## Si_Hf substitutional defect near the interface of Hf₀.₅Zr₀.₅O₂(100) in its orthorhombic phase on amorphous SiO₂, 6-coordinated site (all O) in amorphous SiO₂, 0.1 Å away from interface 1
HISS results
remark: one site in one model; shallow levels aren't counted; includes a wider rearrangement of the stack
stable charge with the Fermi level at the VBM of orthorhombic Hf0.5Zr0.5O2: 0.00 e
stable charge with the Fermi level at the CBM of orthorhombic Hf0.5Zr0.5O2: -2 e

## vacant O site near the interface of orthorhombic-phase Hf₀.₅Zr₀.₅O₂(100) on amorphous Al₂O₃, distance to interface 2 = 0.1 Å, in a-Al₂O₃, nearest neighbors 2 × Al, 1 × Hf, 1 × Zr
r2SCAN results
remark: one site in one model; shallow levels aren't counted; a lower structure may be missing
stable charge with the Fermi level at the VBM of orthorhombic Hf0.5Zr0.5O2: 2 e
stable charge with the Fermi level at the CBM of orthorhombic Hf0.5Zr0.5O2: -1 e